Computed values

crystal, system, theory, remark, result
reaction Mo((CH3)3CN)(N(CH3)2)2* → Mo((CH3)3CN)(N(CH3)2)* + N(CH3)2* on Mo/Si-terminated tetragonal MoSi2(110), -, harmonic transition-state theory on RPBE//rev-vdW-DF2, -, "log10 of the forward rate constant in s⁻¹ at 200 °C 6.4; log10 of the forward rate constant in s⁻¹ at 300 °C 7.6; log10 of the forward rate constant in s⁻¹ at 400 °C 8.5; log10 kb (s⁻¹ per site, unit coverages) at 300 °C 3.2"
decomposition of SiH2I2* to SiHI2* + H* over silicon-terminated TaSi2(10-12) with preadsorbed iodine (6.5 atoms/nm²), 1.53 nm² surface supercell, optB88-vdW//rev-vdW-DF2, "not checked against measurements; the surface itself rearranges; an adsorbed state may be short-lived; it may split as it lands; the layer rearranges into a higher form than its reference, and a lower one may exist; the search may have missed a lower arrangement of the layer", reaction energy for separately adsorbed reactants and products 0.91 eV
"MFM capacitor at 0 V (ferroelectric: tetragonal P4mm BaTiO3 (001), both electrodes: Pt (001))", "17 cation planes thick, ending in BaO, fcc Pt strained to fit the film, abrupt single-domain model, with La in place of all the outermost cations at its top interface, polarized away from the top interface, reached by spontaneous reversal from the opposite polarity, planes counted from the interface that the polarization points away from", r2SCAN+rVV10, not checked against measurements, local density of states at the Fermi energy in cation plane 1 0.043 per eV per cation; local density of states at the Fermi energy in cation plane 2 0.013 per eV per cation; local density of states at the Fermi energy in cation plane 3 0.00037 per eV per cation; local density of states at the Fermi energy in cation plane 4 0.00070 per eV per cation; local density of states at the Fermi energy in cation plane 5 2.7e-05 per eV per cation; local density of states at the Fermi energy in cation plane 6 5.3e-05 per eV per cation
zinc blende AlN with Be on 16.7% of the cation sites and Sn on 16.7% of the cation sites, "stress-free, one quasi-random Al32Be8Sn8N48 cell", DFT (PBEsol), not checked against measurements, energy relative to the wurtzite phase 7.4 meV per formula unit